DFT results

| Compound | Space group | Functional | Nearest-neighbour spacing d(B–B) [Å] | First-neighbor distance r(W–B) [Å] | First-neighbor distance r(Nb–B) [Å] |
|---|---|---|---|---|---|
| orthorhombic NbWB2 | Pmc2_1 | r2SCAN | 1.87 | 2.34 | 2.36 |